crystal; case; method; result
first intermediate in the aqueous cleavage of the Si-O bond of Si(OSiH3)3-OH (a cluster model of SiO2) by HO2⁻ (keeping its O-O bond); "3 further explicit waters, etchant at 1 mol/L, associative path; at this point: adduct"; B3LYP-D4/C-PCM; Si-O bond distance (bond to the leaving group) 1.663 Å
first transition state for Si-O bond cleavage by F⁻ in the SiO2 cluster model Si(OH)3-OSi(OH)2F in water; "3 further explicit waters, etchant at 1 mol/L, associative path; at this point: Si-F forms"; B3LYP-D4/C-PCM; "Si-O bond distance (bond to the leaving group) 1.660 Å; absolute value of the imaginary frequency 176 1/cm; length of the forming Si–F bond 2.264 Å; angle of the bond being formed to the leaving-group bond 175 °"